Calculated properties

Compound	Symmetry	Method	Result
SnInAu	F4̄3m, no. 216	r2SCAN meta-GGA	occupation n_5s per Sn atom 1.5; Sn 5s-band center vs. E_F (occupied states) -7.22 eV; occupation n_5p per Sn atom 2.6; Sn 5p-band center vs. E_F (occupied states) -3.59 eV
InTaSe4	C2/m	r2SCAN+rVV10	CIE 1976 lightness 72; a* -4; b* value 14; chroma (C*_ab) 15
MnGe₂O₆	C2/c, no. 15	r2SCAN+U shifted to the HSE06 gap	b-axis refractive index at 589 nm 2.09; principal refractive index at 589 nm (axis nearly normal to the ab plane) 2.11; refractive index n at 7° from [100] (λ = 589 nm) 2.13
SnAg₂Sc	Pmmn, no. 59	r2SCAN meta-GGA	density of states at the Fermi level with spin-orbit coupling 0.39 per eV per atom
AgSrBa₃	Cm, no. 8	r2SCAN meta-GGA	DOS at the Fermi level 0.72 per eV per atom
FeSc2PuO8	Cmmm	r2SCAN+U	net magnetization 0.00 μB/atom
Sn₃FeLa₃	C2/m, no. 12	r2SCAN meta-GGA	bulk elastic modulus 60 GPa
Ir₂YbSr₇O₁₂	R32, no. 155	r2SCAN meta-GGA	J_s 0.073 T; spin polarization at the Fermi level -100 %